Calculated properties

When Fr3KBr2Cl2 (Cmmm, No. 65) is calculated with HSE06, the density is 4.254 g/cm³, the mean distance to the nearest neighbour is 3.509 Å, the lattice constant a is 10.10 Å, the lattice constant b is 14.48 Å, the lattice constant c is 5.014 Å and the mean distance from Br to its 6 nearest neighbours is 3.583 Å.
We ran PBEsol on a (110)-oriented HfNb2Mo surface (P4/mmm, No. 123) (thickness t = 4.6 Å) and found that its surface energy is 2.29 J/m2.
We ran r2SCAN on an Ag dopant on a Ti site (Ag_Ti) in ordered Hf0.5Ti0.5B2 (I-4m2, No. 119) (1/9 substitution) (remark: doubtful) and found that its substitution energy is 6.80 eV.
When a Cu dopant on a Zn site (Cu_Zn) (site 3 of 3) in Ba2PdZn4Ge3 (C222, No. 21) (1/12 substitution) is calculated with r2SCAN, the density of states within about 0.4 eV of the Fermi level is 0.265 states/eV per atom.